compound; symmetry; system; theory; result
Ni2AlFe; P4/mmm, #123; -; revPBE; "electronic DOS in a window of about ±0.2 eV centered on the Fermi energy 0.778 states/eV per atom; mean carrier speed at the Fermi energy 3.199 10⁵ m/s; spin polarization near the Fermi level -52.69 %; maximum atom-resolved spin moment 2.795 μB"
LaRu3Si2; P6/mmm, #191; -; LDA (VWN); electronic DOS in a window of about ±0.2 eV centered on the Fermi energy 0.915 states/eV per atom
ZrTaTi2Si4; Pmmm; at 4 GPa; GGA-PBE; electronic DOS in a window of about ±0.2 eV centered on the Fermi energy 0.510 states/eV per atom
RuCu3; C2/m, #12; in the unit cell of CoCu3; LDA; "electronic DOS in a window of about ±0.2 eV centered on the Fermi energy 0.516 states/eV per atom; mean carrier speed at the Fermi energy 4.139 10⁵ m/s"
ZrTi2TaVN5; Imm2; -3% uniaxial strain along [001]; r²SCAN; "electronic DOS in a window of about ±0.2 eV centered on the Fermi energy 0.423 states/eV per atom; spin polarization near the Fermi level 11.00 %; maximum atom-resolved spin moment 1.823 μB"
Fe2Pt3Ni3; Cmmm, #65; pressure: 5 GPa; GGA-PBE; "electronic DOS in a window of about ±0.2 eV centered on the Fermi energy 0.830 states/eV per atom; spin polarization near the Fermi level -55.21 %; maximum atom-resolved spin moment 3.078 μB"
HfTaTe4; -; ultrathin sheet, +2% in-plane biaxial strain; vdW-DF2; electronic DOS in a window of about ±0.2 eV centered on the Fermi energy 0.544 states/eV per atom
Co2Ni2GeSi3; Pm, #6; (001) plane strained biaxially by -0.5%; vdW-DF; "electronic DOS in a window of about ±0.2 eV centered on the Fermi energy 0.420 states/eV per atom; strain energy 0.487 meV/atom; mean in-plane stress σ_∥ (positive = tensile) -1.379 GPa"
BaSrAs; Imm2, #44; -; LDA; electronic DOS in a window of about ±0.2 eV centered on the Fermi energy 0.429 states/eV per atom
Ti2SiGe; C2/m, #12; -; GGA-PBEsol; "electronic DOS in a window of about ±0.2 eV centered on the Fermi energy 0.527 states/eV per atom; mean carrier speed at the Fermi energy 3.525 10⁵ m/s"
Ti3AuC; Pm-3m, #221; -; GGA-PBEsol; "electronic DOS in a window of about ±0.2 eV centered on the Fermi energy 0.489 states/eV per atom; Voigt–Reuss–Hill shear modulus 119.8 GPa; Young's modulus (Voigt–Reuss–Hill average) 296.2 GPa; elastic stiffness constant C11 397.2 GPa; elastic stiffness constant C12 82.18 GPa; elastic stiffness constant C44 99.61 GPa"
Ag2CuSn; P3m1, #156; pressure: 20 GPa; GGA-PBEsol; "electronic DOS in a window of about ±0.2 eV centered on the Fermi energy 0.286 states/eV per atom; mean carrier speed at the Fermi energy 9.474 10⁵ m/s"